Calculated properties

With HISS, we obtain for a regular aluminum–oxygen bond near the interface of Al2O3 on silicon(001) (1.8 Å into the amorphous Al2O3 from interface 1, the upper (001) face of Si against Al2O3, total charge 0, reaction: Al-O + H2O → Al-OH + H-O) (remark: one path at one site in one model; an end point may not be fully relaxed; more than one step, with one saddle converged; not checked against measurements) an energy of the transition state relative to the neutral site alone and H2O in the gas of 0.38 eV.
Calculations on a regular hafnium–oxygen bond near the interface of HfO2 on germanium(001) (1.8 Å into the amorphous HfO2 from interface 1, the upper (001) face of Ge against HfO2, total charge 0, reaction: among the atoms of Hf-O + H2O, a step that breaks Ge-Ge, O-Hf, O-Hf, Hf-O and O-H and forms Ge-O, Hf-O, Hf-O and O-H) with HSE (remark: one path at one site in one model; a more direct path may be much lower; an end point may not be fully relaxed; r2SCAN's zero-point terms may not suit the hybrids; not checked against measurements) yield an energy of the transition state relative to the neutral site alone and H2O in the gas of 1.11 eV.
With RPBE, we obtain for a regular Si-O bond near the interface of HfO2/nitrided SiO2 on Si(001) (1.4 Å into the amorphous SiO2 from interface 2, the first interface of SiO2 with HfO2, total charge 0, reaction: Si-O + H2O → Si-OH + H-O) (remark: one path at one site in one model; not checked against measurements) an energy of the transition state relative to the neutral site alone and H2O in the gas of 1.43 eV and an energy of the final state relative to the neutral site alone and H2O in the gas of 0.96 eV.